1. 2×1-reconstructed (100) face of silicon with one hydrogen atom chemisorbed on every dimer atom, band of the bend of SiH bonded to three Si (4 modes per cell) at the reacting site before the step Si-H* + HfCp(NMe2)3 → Si-Hf(C5H5)(NMe2)2* + HNMe2, in-plane cell area of 1.2 nm²: DFT-PBEsol (remark: not checked against measurements; rough, from few k-points) infrared intensity per cell, sum of the two in-plane polarizations 1200 km/mol
2. (101)-oriented alpha-cristobalite SiO2 with 4.9 Q3 Si-OH surface sites per nm², band of the twist of CH2 bonded to C and Si (mixed with the rock of CH3 bonded to C; the lower in wavenumber of 2 such; one mode per cell) at the reacting site after the step O-H* + Si(nPr)Cl3 → O-Si(nPr)Cl2* + HCl, in-plane cell area of 1.6 nm²: rev-vdW-DF2 (remark: not checked against measurements; the product may have lower forms) IR band intensity per simulation cell (electric field along the surface normal) 1.1 km/mol
3. hydroxylated m-HfO2(-111) with 2.3 terminal and 2.3 bridging OH groups per nm², band of the symmetric C-H stretch of CH3 bonded to Si (3 modes per cell) at the reacting site after the step O-H* + SiMe3Cl → O-SiMe3* + HCl, in-plane cell area of 1.3 nm²: DFT-PBEsol (remark: not checked against measurements; the product may have lower forms; rough, from few k-points) infrared intensity per cell, sum of the two in-plane polarizations 6.2 km/mol
4. β-Si3N4(0001) (NH2: 6.0 nm⁻², NH: 6.0 nm⁻²), band of the scissor of CH2 bonded to C and N (mixed with the antisymmetric deformation of CH3 bonded to N; 2 modes per cell) at the reacting site after the step N-H* + Hf(NEtMe)4 → N-Hf(NEtMe)3* + HNEtMe, in-plane cell area of 1.5 nm²: DFT-PBEsol (remark: not checked against measurements; the product may have lower forms; rough, from few k-points) infrared intensity per cell, sum of the two in-plane polarizations 8.8 km/mol